a free-standing (010) film of 2 cation layers cut from polar orthorhombic (Pca21) ZrO2, polar axis c, with 2 H2O taken up on each face per 27 Å² cell
functional: r²SCAN on r²SCAN+rVV10 geometries
remark: the same calculation in r2SCAN+rVV10 missed its lab check; rough, as the bare film leaves this phase
mean H2O uptake energy per molecule, relative to the adsorbate-free film (negative if downhill): -1.205 eV

freestanding (001)-oriented Hf0.5Zr0.5O2 thin film 6 cation layers thick, cut from the ferroelectric orthorhombic Pca2_1 phase, polar c axis, layer-by-layer Hf/Zr ordering, OH⁻ and H⁺ adsorbed on the positive and negative faces respectively, each at 1 per 26 Å²
functional: HSE06 on r²SCAN+rVV10 geometries
remark: not checked against measurements; rough, as the bare film leaves this phase
reaction energy relative to the bare film per pair of charges added to the surfaces, with uptake of H2O (negative if favorable): -0.677 eV

freestanding (101)-oriented HfO2 thin film 8 cation layers thick, cut from the ferroelectric orthorhombic Pca2_1 phase, polar axis c, in-plane lattice relaxed, with areas as cut, with 1 × (OH⁻ added on the positive face and H⁺ added on the negative face) per 36 Å² cell
functional: LDA on r²SCAN+rVV10 geometries
remark: not checked against measurements; rough, as the bare film leaves this phase
reaction energy relative to the bare film per pair of charges added to the surfaces, with uptake of H2O (negative if favorable): -0.351 eV